Computed values

At the RPA level, B2 IrLu (Pm-3m, #221) (using the r²SCAN-relaxed structure) shows a formation energy of -0.90 eV per atom. As measured, IrLu (Pm-3m) has a formation enthalpy of -171 kJ/mol (298 K, high temperature calorimetry).
According to PET-MAD (a learned potential that was trained on r²SCAN), at its own relaxed structure and not DFT's, Al2Li3 (R-3m, #166) has a formation energy of -0.20 eV per atom.